DFT results

Sb(0001) on TiO2(101) (anatase structure) / r²SCAN+rVV10 with HSE06 band edges / electron barrier: 0.375 eV
NiAl(110) deposited on CaO(001) / r²SCAN+rVV10 with HSE06 band edges / electron barrier: 2.18 eV
Bi(0001) deposited on Sn-terminated CaSnO3(010) / r²SCAN+rVV10 with HSE06 band edges / electron barrier: 1.53 eV
K(110) on top of MgSc2S4(110) / r²SCAN+rVV10 with HSE06 band edges (remark: this method failed a lab check: a barrier's change between two metals on one substrate) / electron barrier: 0.0226 eV / hole barrier: 2.59 eV
TiSi/AlGaSb2(001) / r²SCAN with HSE06 band edges (remark: this method failed a lab check: a barrier's change between two contacts on one III–V crystal; this method failed a lab check: a barrier's change between two nitrides or other such compounds on Si or Ge) / electron barrier: 0.456 eV / hole barrier: 0.392 eV
YP(100) on top of SrCN2(01-12) / r²SCAN+rVV10 with HSE06 band edges (remark: this method failed a lab check: a barrier's change between two metals on one substrate) / electron barrier: 1.94 eV / hole barrier: 2.47 eV
P6/mmm TaB2(10-11) on Fm-3m BaSe(100) / r²SCAN+rVV10 with HSE06 band edges (remark: this method failed a lab check: a barrier's change between two metals on one substrate) / electron barrier: 0.615 eV / hole barrier: 2.05 eV
SrPd5(10-10) on top of KLaS2(0001) / r²SCAN+rVV10 with HSE06 band edges (remark: this method failed a lab check: a barrier's change between two metals on one substrate) / electron barrier: 3.08 eV / hole barrier: 0.369 eV
Ta(110) on top of RbDyO2(0001) / r²SCAN+rVV10 with HSE06 band edges (remark: this method failed a lab check: a barrier's change between two metals on one substrate; 4f levels left out) / electron barrier: 4.31 eV / hole barrier: 0.724 eV
1L-MoSSe (S side down)/HfTe2 / r²SCAN+rVV10 with HSE06 band edges (remark: this method failed a lab check: a barrier's change between two contacts, against spectra) / electron barrier: 0.510 eV / hole barrier: 1.44 eV
Pnma PtSi(100) on Immm Na2PtO2(011) / r²SCAN+rVV10 with HSE06 band edges (remark: this method failed a lab check: a barrier's change between two metals on one substrate) / electron barrier: 1.73 eV / hole barrier: 1.46 eV
Pm-3m TiRu(111) on C2/c YNbO4(010) / r²SCAN+rVV10 with HSE06 band edges (remark: this method failed a lab check: a barrier's change between two metals on one substrate) / electron barrier: 0.731 eV / hole barrier: 4.45 eV